Task: estimate the r2SCAN+rVV10 result for a short-circuited WN(0001)/Zn0.67Mg0.33O(0001)/WN(0001) capacitor with a wurtzite film and N-terminated electrodes (8 cation planes thick, ordered alloy with zigzag chains of the rarer cation, NiAs-type WN strained to fit the film, abrupt single-domain model, at the interface that the polarization points toward) (remark: not checked against measurements; an electrode reconstructed).
Answer: areal density of contacts from the film's Mg to the electrode's W 3.7 per nm², shortest length of contacts from the film's Mg to the electrode's W 3.15 Å, mean length of contacts from the film's Mg to the electrode's W 3.15 Å, areal density of contacts from the film's Zn to the electrode's W 3.7 per nm², shortest length of contacts from the film's Zn to the electrode's W 3.32 Å and mean length of contacts from the film's Zn to the electrode's W 3.32 Å